* MgInAlO4 (space group R3m), substitutional Hg impurity at the Al site, substituted fraction x = 1/4: DFT-r2SCAN (remark: doubtful) energy of substitution 8.76 eV
* θ-Al2Cu (space group I4/mcm), substitutional Li impurity at the Cu site, substituted fraction x = 1/8: DFT-r2SCAN energy of substitution 0.67 eV
* TiSi (space group Cmmm), Sc substituting for Ti, 1 in 16: DFT (LDA) (remark: doubtful: it includes the strain energy of another functional's geometry) energy of substitution 0.21 eV
* NbWSe2Te2 (space group P3m1), I substituting for Te (next to 3 Nb), 1 in 8: optB88-vdW (remark: doubtful: it includes the strain energy of another functional's geometry) energy of substitution -0.84 eV
* In3Al3P2Sb4 (space group P3m1), substitutional Se impurity at the P site (next to 4 In), substituted fraction x = 1/6: PBE+D3(BJ) (remark: doubtful: it includes the strain energy of another functional's geometry) energy of substitution -0.03 eV
* InGa5N6 (space group R3), Si substituting for Ga (site 3 of 3), 1 in 10: DFT-PBEsol energy of substitution -0.30 eV
* GeSi5C5Sn (space group R3), B substituting for Si (site 2 of 3), 1 in 10: DFT-r2SCAN energy of substitution 1.64 eV
* Zn2SSe (space group P63mc), substitutional Al impurity at the Zn site (next to 1 S and 3 Se), substituted fraction x = 1/16: PET-OMat-S (machine-learned potential) energy of substitution 0.23 eV
* GdCo3B2 (space group P6/mmm), substitutional C impurity at the B site, substituted fraction x = 1/12: PET-OMat-S (machine-learned potential) energy of substitution 1.04 eV
* Ti2CN (space group I41/amd), substitutional O impurity at the N site, substituted fraction x = 1/8: DFT-PBEsol (remark: doubtful: it includes the strain energy of another functional's geometry) energy of substitution -1.52 eV
* Sr2HfSnO6 (space group I4/m), substitutional Sb impurity at the Sn site, substituted fraction x = 1/4: SevenNet-l3i5+D3(BJ) (machine-learned potential) energy of substitution 1.50 eV
* 4H-SiC, substitutional Al impurity at the Si site (site 2 of 2), substituted fraction x = 1/16: DFT-r2SCAN energy of substitution 1.69 eV
* InGa3Te4 (space group P3m1), substitutional Sn impurity at the In site, substituted fraction x = 1/4: rev-vdW-DF2 (remark: doubtful: it includes the strain energy of another functional's geometry) energy of substitution 0.71 eV
* Zn4ZrSb2As2 (space group P4/mmm), substitutional Hf impurity at the Zr site, substituted fraction x = 1/4: r²SCAN+rVV10 (remark: doubtful: it includes the strain energy of another functional's geometry) energy of substitution 0.42 eV
* AuIn2 (space group Fm-3m), Pt substituting for Au, 1 in 8: DFT-PBE (remark: doubtful) energy of substitution -0.58 eV
* cubic BaSnO3 (space group Pm-3m), Sr substituting for Ba, 1 in 7: vdW-DF-C09 (remark: doubtful: it includes the strain energy of another functional's geometry) energy of substitution 0.28 eV